{"compound": "L10 TiRh", "system": "+3% axial strain in the [001] direction", "method": "DFT-r2SCAN", "unit-cell parameter a [Å]": 2.919, "unit-cell parameter c [Å]": 3.495, "density ρ [g/cc]": 8.405, "mean nearest-neighbour distance [Å]": 2.705, "shortest Rh–X distance (X in the first shell) [Å]": 2.705, "maximum first-shell bond length around rhodium [Å]": 2.919, "experimental value": "unstrained TiRh (phase not stated): density 8.31 g/cm³; unstrained TiRh (tetragonally distorted CsCl type, P4/mmm): a = 2.95, c = 3.36 Å"}
{"compound": "Na2ScBiSe2S2", "space_group": "P2/m, #10", "system": "(001) in-plane biaxial strain of +0.5%", "method": "vdW-DF-cx", "calculated minimum direct band gap [eV]": 1.848}
{"compound": "Hf3Ga3Al2", "space_group": "Pmmm", "system": "on the lattice of Ti3Ga3Al2", "method": "DFT-r2SCAN", "bulk modulus [GPa]": 183}
{"compound": "LiZrCoSi", "space_group": "P4_2/mmc, #131", "method": "MACE-MPA-0 (machine-learned potential)", "energy difference ΔE with respect to the F-43m ordered configuration [meV/atom]": 237.2}
{"compound": "ordered InP0.5As0.5", "space_group": "P4/mmm, #123", "method": "DFT-r2SCAN", "calculated Eg [eV]": 0.0}
{"compound": "La2SbTe", "space_group": "Cmme, #67", "method": "DFT-r2SCAN", "heat of formation [eV atom⁻¹]": -1.7}
{"compound": "BaO6Br2", "space_group": "C2/c, #15", "method": "DFT-HSE06", "remark": "doubtful", "hole effective mass mh* harmonically averaged over directions [mₑ]": 3.771}
{"compound": "VWCN", "space_group": "P3m1, #156", "method": "DFT (LDA)", "remark": "doubtful: it includes the strain energy of another functional's geometry", "heat of formation [eV atom⁻¹]": -0.6}
{"compound": "C10H14FeN4O12", "space_group": "P-1, #2", "system": "pressure: 2 GPa", "method": "TASK", "largest local spin magnetic moment μ_spin [Bohr magnetons]": 3.885}
{"compound": "BaLaNiSbO6", "space_group": "Cm, #8", "method": "DFT-PBEsol", "cell volume per atom [Å3/atom]": 13}
{"compound": "PbLaN", "space_group": "P4/nmm, #129", "method": "DFT-PBEsol", "calculated Eg [eV]": 0.0}
{"compound": "ordered Cd0.125Mg0.875S0.75Se0.25", "space_group": "P3m1, #156", "system": "(0001) in-plane biaxial strain of +3%", "method": "HSE06+BSE", "n_BSE(589 nm)": 2.303}